First-principles data

Crystal, Symmetry, System, Method, Result
calcium lanthanum tantalum nitride (CaLa2Ta2N6), I4/mmm, -, r2SCAN, net moment 0.0 μB/atom
hafnium titanium nitride (HfTiN), Cmmm, -, "Ziman's formula (on r2SCAN's electron-phonon coupling, with PBEsol's spin-orbit correction)", "rise of the phonon-limited resistivity with temperature at 300 K in r2SCAN, with any correction for spin-orbit coupling 0.422 % per K"
tantalum niobium carbide (Ta3NbC4), Pm-3m, -, "r2SCAN, from the Fermi surface", mean plasma frequency 7.94 eV
Tl2PbCr2O8, R-3m, -, HSE06, calculated least direct gap 3.24 eV; calculated band gap with spin-orbit coupling 2.76 eV
Cd4SiAs4, P-42_1c, -, r2SCAN+rVV10, bulk modulus 66 GPa
Sc6GeSe5, C2/m, (10-1) surface, r2SCAN, surface energy 0.6 J/m2
lithium iridium fluoride (Li5Ir4F), R-3m, -, r2SCAN+rVV10, shear modulus 64 GPa; Young's modulus 170 GPa
francium hydride, Pm-3m, -, r2SCAN with independent particles and HSE06's gap, Abbe number 13.3; spread of the onset of absorption between polarisations 0.00 eV; electronic permittivity by independent particles 3.50; limiting solar efficiency of a film 500 nm thick 2.5 %; absorption coefficient at 589 nm 0.00 per μm
Nb8V2Tc4O7, P4/mmm, -, r2SCAN, largest atomic moment 0.76 μB; magnetisation 0.00 T; size of the spin polarisation at Fermi level 0.00 %; lead of parallel spins over the best other order -62 meV per magnetic atom
Li3Y13O10N6, R3m, -, r2SCAN, energy of formation -2.7 eV/atom
Na2InHf2O2N3, R-3m, -, HSE06, volume 13 Å³/atom
Fe-Co-Ni-Pt compound Fe2CoNi3Pt3, C2, (110) surface plane, r2SCAN, surface energy 2.1 J/m2
lead platinum oxide (PbPt2O6), P-31m, "temperature: 300, grain: 50", "Boltzmann equation in PET-MAD, on a structure that the potential relaxed and DFT didn't", "mean lattice thermal conductivity at 300 K by the Boltzmann equation in a learned potential 9.57 W/(m K); lattice thermal conductivity in its best direction at 300 K by the Boltzmann equation in a learned potential 10.95 W/(m K); lattice thermal conductivity in its worst direction at 300 K by the Boltzmann equation in a learned potential 6.80 W/(m K); ratio of the best direction's lattice thermal conductivity to the worst's at 300 K by the Boltzmann equation in a learned potential 1.61; mean lattice thermal conductivity with one isotope of each element at 300 K by the Boltzmann equation in a learned potential 9.59 W/(m K); mean width of the phonons, as a share of their frequency, at 300 K by the Boltzmann equation in a learned potential 1.58 %"
silver nickel palladium oxide (AgNi2PdO4), C2/m, -, r2SCAN, bulk modulus 182 GPa
rhenium carbide (Re2C), P6_3/mmc, -, r2SCAN+rVV10, density 18.41 g/cm³; energy above competing phases 234 meV/atom; cohesive energy 7.77 eV/atom; states at Fermi level 0.32 per eV per atom
scandium orthoaluminate, R3m, temperature: 300, HSE06, lattice thermal conductivity in its best direction at 300 K by the Boltzmann equation in HSE06 23.39 W/(m K); mean lattice thermal conductivity with one isotope of each element at 300 K by the Boltzmann equation in HSE06 21.97 W/(m K); share of the heat-carrying phonons' scattering that is by four-phonon collisions at 300 K by the Boltzmann equation in HSE06 4.0 %; free path beyond which half of the heat is carried at 300 K by the Boltzmann equation in HSE06 55.9 nm; lattice thermal conductivity along a at 300 K by the Boltzmann equation in HSE06 23.39 W/(m K); lattice thermal conductivity along b at 300 K by the Boltzmann equation in HSE06 23.39 W/(m K)
strontium cadmium antimonide (Sr2CdSb2), Cmc2_1, -, HSE06, calculated band gap 1.2 eV
bismuth indium sulfide (BiInS3), P2_1/m, -, r2SCAN+rVV10, density 5.62 g/cm³; energy above competing phases 29 meV/atom; cohesive energy 3.46 eV/atom
Li3Nb3MoRu4Ge4, R3m, temperature: 300, r2SCAN, share of the heat-carrying phonons' scattering that is by four-phonon collisions at 300 K by the Boltzmann equation in r2SCAN 4.1 %; free path beyond which half of the heat is carried at 300 K by the Boltzmann equation in r2SCAN 56.9 nm; rise in the lattice thermal conductivity in r2SCAN at 300 K with one isotope of each element 9.6 %
TlPO3, P-421c, -, r2SCAN, density 5.12 g/cm³; energy above competing phases 21 meV/atom; cohesive energy 4.76 eV/atom
TlAsO3, P2_1/c, (100) surface plane, r2SCAN, ionization energy 7.0 eV
Sc-Mg-Hf-Os compound Sc4MgHfOs4, P4/m, "gap: HSE06, wavelength: 365, period: 100, width: 30, height: 150", "Meep, on PBEsol", wire-grid extinction ratio at 365 nm 41.1 dB; wire-grid transmittance at 365 nm 63 %
Tc3GaAl2Si3, Pmmn, (130) surface, r2SCAN, surface energy 2.1 J/m2
nitrosyl fluoroborate, P2_12_12_1, element: O, BSE on r2SCAN, depth of the O K edge's first peak under the conduction band by the Bethe-Salpeter equation 7.6 eV; linear dichroism of the O K edge 9.61 Mb